La₂MnRu₂ (space group Immm)
functional: r2SCAN+SOC
orbital moments (spins along [0.28 0 1], La): -0.008 μB
orbital moments (spins along [0.28 0 1], Mn): 0.029 μB
orbital moments (spins along [1 0 −0.06], La): -0.009 μB
orbital moments (spins along [1 0 −0.06], Mn): -0.001 μB

ZrS₂ monolayer on a Sb (011̄2) electrode
functional: r2SCAN+rVV10
spacing: 3.189 Å
change of vacuum level on adding the sheet: 1.008 eV

Sr₃Ti₂VO₈ (space group P3̄m1)
functional: r2SCAN+SOC
orbital moments (spins along [0.50 1 0.01], V): -0.025 μB

ordered Mg₀.₂₅Hg₀.₅Cd₀.₂₅Te (space group I4̄2m)
functional: r2SCAN+rVV10
field gradient Vzz (Hg): -0.66 ×10²¹ V/m²
field gradient's asymmetry (Hg): 0.00

Ti2IrN (space group R-3m)
functional: r2SCAN
field gradient Vzz (Ir): -16.8 ×10²¹ V/m²
field gradient's asymmetry (Ir): 0.00

Mg2Fe3P (space group R-3m)
functional: r2SCAN+SOC
magnetic anisotropy constant: -0.58 MJ/m³
magnetic anisotropy energy: -0.099 meV per magnetic atom

La₂Y (space group Pnma)
functional: r2SCAN
field gradient Vzz (Y): 1.30 ×10²¹ V/m²
field gradient's asymmetry (Y): 0.79

low quartz (silica), Bi_Si defect, in the growth that favours it most
functional: r2SCAN with HSE06 band edges
formation energy with Fermi level at valence band top (charge +1): 1.15 eV

zinc hexafluorostannate (space group R3̄), Sb_Sn defect
functional: r2SCAN with HSE06 band edges
remark: further charges may be stable
transition level above valence band (+1/-1): 5.05 eV
transition level below conduction band (+1/-1): 1.30 eV

fluor-topaz (Al₂SiO₄F₂)
functional: r2SCAN
hole polaron mass: 14 m_e

Sn3O4 (space group Pbam)
functional: r2SCAN+SOC
remark: The undoped crystal's own electrons and holes change the coefficient by 10 μV/K or more up to 10¹⁸ per cm³ at 900 K, and the second set's often at heavier doping and lower temperature too. Those values hang on the gap, and on giving electrons and holes the same relaxation time. r2SCAN usually makes a gap too narrow. HSE06 gives these bands a gap of 1.77 eV
undoped Seebeck coefficient with scattering by density of states (600 K): -164 μV/K

CaSe2O5 (space group Pbcn), at 300 K
functional: r2SCAN
four phonon percent of heat carrying phonons scattering: 25
tunnelling percent of conductivity: 30

NZP-type calcium zirconium phosphate, at 300 K
functional: r2SCAN
lattice thermal conductivity in 100 nm grains: 1.4 W/(m K)
heat capacity weighted anharmonic linewidth percent of frequency: 3.2

CrIr₂Pt (space group P4/mmm)
functional: r2SCAN+SOC
orbital moments (spins along c, Ir): 0.085 μB
orbital moments (spins along a, Ir): 0.095 μB
orbital moments (spins along a, Pt): 0.037 μB

BaSiO3 (space group C2/c), holes
functional: HSE06+SOC
remark: The holes are so heavy that they may hop rather than move in bands, which the calculation assumes
highest power factor over relaxation time (300 K): 3.9 ×10¹⁰ W/(m K² s)
highest power factor over relaxation time (600 K): 6.2 ×10¹⁰ W/(m K² s)

α-PbO2-type magnesium fluoride, Zn_Mg defect, in the growth that favours it most
functional: r2SCAN with HSE06 band edges
remark: further charges may be stable
formation energy with Fermi level in mid gap: 0.03 eV

Bi₆AuO₁₂ (space group R3̄)
functional: r2SCAN
quadrupole coupling size (Au): 27.9 MHz
highest NQR line (Au): 14.0 MHz

IrCuCdH₆ (space group C2)
functional: r2SCAN
field gradient Vzz (Ir): 16.7 ×10²¹ V/m²
field gradient's asymmetry (Ir): 0.14
quadrupole coupling size (Ir): 330 MHz
highest NQR line (Ir): 166 MHz

ScMnRuSi2 (space group I-4m2)
functional: r2SCAN+SOC
orbital moments (spins along c, Mn): 0.033 μB
orbital moments (spins along c, Ru): -0.009 μB
orbital moments (spins along a, Mn): 0.030 μB

Li₄UO₅ (space group I4/m), Ta_U defect, in the growth that favours it most
functional: r2SCAN with HSE06 band edges
formation energy with Fermi level in mid gap: 0.51 eV

CrRh₈ (space group I4/mmm)
functional: r2SCAN
mean spins by Hirshfeld partitioning (Cr): 2.49 μB

wurtzite boron phosphide, Be_B defect
functional: HSE06
transition level above valence band (0/-1): 0.08 eV
transition level below conduction band (0/-1): 1.63 eV

CuNiS₂ (space group P4̄m2)
functional: r2SCAN+SOC
magnetic anisotropy constant: -0.046 MJ/m³
magnetic anisotropy energy: -0.019 meV per magnetic atom

a-Ga–Te (11 at.% Ga and 89 at.% Te)
functional: r2SCAN+rVV10
formation energy: 0.004 eV/atom

KAuNpS₃ (space group Cmcm)
functional: r2SCAN+rVV10
quadrupole coupling size (Au): 264 MHz
highest NQR line (Au): 134 MHz

HgAuF5 (space group P-1)
functional: r2SCAN+rVV10
field gradient Vzz (Hg): -27.8 ×10²¹ V/m²
field gradient's asymmetry (Hg): 0.14
quadrupole coupling size (Hg): 260 MHz
highest NQR line (Hg): 131 MHz
field gradient Vzz (Au): -15.0 ×10²¹ V/m²
field gradient's asymmetry (Au): 0.54

MoMn₂SnN (space group P4/mmm)
functional: r2SCAN+SOC
orbital moments (spins along c, Mn): 0.023 μB
orbital moments (spins along a, Mn): 0.032 μB

AgSeF₅ (space group Cc), holes
functional: HSE06+SOC
remark: The holes are so heavy that they may hop rather than move in bands, which the calculation assumes
highest power factor over relaxation time (300 K): 8.3 ×10¹⁰ W/(m K² s)
highest power factor over relaxation time (600 K): 8.2 ×10¹⁰ W/(m K² s)
highest power factor over relaxation time (900 K): 7.1 ×10¹⁰ W/(m K² s)

CoNpI6 (space group C2/m)
functional: r2SCAN+U+rVV10
energy above hull: 25 meV/atom

LiFeGe₂O₆ (space group C2/c)
functional: r2SCAN+SOC
orbital moments (spins along [1 0 0.53], Fe): 0.014 μB
orbital moments (spins along [−0.04 0 1], Fe): 0.015 μB

AgV₃O₈ (space group P2₁/m)
functional: HSE06+SOC
undoped Seebeck coefficient (900 K): -821 μV/K

K₂Zn(H₂P₂O₇)₂·2H₂O (space group P1̄), Al_Zn defect, in the growth that favours it most
functional: r2SCAN with HSE06 band edges
remark: further charges may be stable
formation energy with Fermi level in mid gap: 0.75 eV